| crystal | space group | system | theory | remark | result |
|---|---|---|---|---|---|
| VPt₂SSe₅ | P3m1 | - | rev-vdW-DF2+SOC | - | density of states within about 0.2 eV of the Fermi level 0.441 states/eV per atom; largest spin moment on one atom 1.471 μB; largest orbital moment on one atom, in size 0.049 μB |
| hcp Fe | P63/mmc | - | r2SCAN+rVV10 | - | density of states within about 0.2 eV of the Fermi level 1.151 states/eV per atom; mean Fermi velocity 3.740 10⁵ m/s |
| Ba₃Ag₃AuIn₂ | Cm | (100)-plane biaxial strain: -1% | r2SCAN | - | longest distance from Ag to its first shell of neighbours 3.656 Å; strain normal to the (100) plane 1.105 % |
| Cr2Ru3Rh3Hg4 | Pmmm | - | MACE-MPA-0 (machine-learned potential) | - | formation energy 0.25 eV/atom |
| Hf₂CoIn | P4/mmm | - | LDA | doubtful | volume 17.4 Å³/atom |
| Au₃Mg₄ | I4/mmm | (110) biaxial strain, ε_∥ = +3.6%, ε_⊥ = 0 | PBEsol | - | density of states within about 0.2 eV of the Fermi level 0.324 states/eV per atom; energy relative to the unstrained cell 23.70 meV/atom; mean in-plane stress, positive in tension 5.217 GPa |
| WSe₃O₁₂ | C2 | uniaxial strain ∥ [001]: -2% | HSE06 | - | computed smallest direct gap 1.810 eV; energy relative to the unstrained cell 3.541 meV/atom; uniaxial stress, positive in tension -5.568 GPa |
| NaBiS2 | Cm | - | mBEEF | doubtful: it includes the strain energy of another functional's geometry | formation energy -0.70 eV/atom |
| thiourea (CH₄N₂S) phase VI | - | pressurized to 1 GPa | r2SCAN+D3(BJ) | - | longest distance from S to its first shell of neighbours 1.710 Å; change in volume -6.147 % |
| Cr₈Co | I4/mmm | (001)-plane biaxial strain: +3% | r2SCAN | doubtful | volume 11.8 Å³/atom |
| titanium monocarbide | P6̄m2 | - | PBEsol+SOC | - | density of states within about 0.2 eV of the Fermi level 0.200 states/eV per atom |
| MnNi₅In₄ | P4/mmm | - | mBEEF | - | density of states within about 0.2 eV of the Fermi level 0.534 states/eV per atom; spin polarisation near the Fermi level -16.48 %; largest spin moment on one atom 3.822 μB |
| La4GeP2Se | P-1 | - | PBEsol | - | volume 27.5 Å³/atom |
| HfTa2C | Cmmm | +2% uniaxial strain along [100] | PBEsol | - | density of states within about 0.2 eV of the Fermi level 0.500 states/eV per atom; mean Fermi velocity 4.173 10⁵ m/s; energy relative to the unstrained cell 6.062 meV/atom; uniaxial stress, positive in tension 6.261 GPa |
| BaScIrO₆ | P312 | - | r2SCAN | - | lattice constant a 5.358 Å; lattice constant c 5.675 Å; density 5.537 g/cm³; mean distance to the nearest neighbour 2.017 Å |
| Ti₃NbSi₂ | Cmcm | - | r2SCAN | - | formation energy -0.72 eV/atom |